{"compound": "PbMg4Se5", "space_group": "Imm2", "system": "on the lattice of PbCd4Se5", "method": "HSE", "theoretical band-gap energy [eV]": 2.40}
{"compound": "HfSb2", "space_group": "P4/nmm", "method": "LDA", "theoretical band-gap energy [eV]": 0.00}
{"compound": "SnPbTe2", "space_group": "R-3m, no. 166", "method": "GGA-PBEsol", "theoretical band-gap energy [eV]": 0.24}
{"compound": "ScZrSnN", "space_group": "P6_3mc, no. 186", "method": "HSE", "theoretical band-gap energy [eV]": 0.00}
{"compound": "Cu2MnI4", "space_group": "I-42m, no. 121", "system": "on the lattice of Cu2CoI4", "method": "HSE", "theoretical band-gap energy [eV]": 3.29}
{"compound": "LaLuCu2O2Te2", "space_group": "P4mm, no. 99", "method": "HSE", "theoretical band-gap energy [eV]": 1.94}
{"compound": "Ti6CuTe2", "space_group": "P-62m", "method": "HSE", "theoretical band-gap energy [eV]": 0.00}
{"compound": "HfRu2In", "space_group": "Fm-3m, no. 225", "method": "HISS", "theoretical band-gap energy [eV]": 0.00}
{"compound": "PbO2", "space_group": "Pnma", "experiment": "PbO2 (β, P42/mnm): optical gap = 1.7 eV", "method": "LDA", "theoretical band-gap energy [eV]": 0.00}
{"compound": "Pt2Cu3Al3", "space_group": "P-62m, no. 189", "system": "on the lattice of Ni2Cu3Al3", "method": "optB88-vdW", "theoretical band-gap energy [eV]": 0.00}
{"compound": "AgZn2AlSeS3", "space_group": "Cm, no. 8", "method": "DD-RSH-CAM", "theoretical band-gap energy [eV]": 3.47}
{"compound": "TiGeO4", "space_group": "I-4m2, no. 119", "system": "on the lattice of TiSnO4", "method": "HSE", "theoretical band-gap energy [eV]": 3.82}
{"compound": "TiMoCN", "space_group": "R-3m, no. 166", "system": "on the lattice of TiNbCN", "method": "HISS+SOC", "theoretical band-gap energy [eV]": 0.00}
{"compound": "La3YS4", "space_group": "Cmmm, no. 65", "method": "MS-B86bl", "theoretical band-gap energy [eV]": 0.00}
{"compound": "AlB2N3", "space_group": "Imm2, no. 44", "method": "HSE", "theoretical band-gap energy [eV]": 4.43}
{"compound": "rock-salt MgSe", "system": "-2.25% uniaxial strain along [111], other dimensions held", "experiment": "unstrained MgSe (zincblende, F-43m): band gap = 4.0 eV", "method": "PBE0-1/3", "theoretical band-gap energy [eV]": 3.81}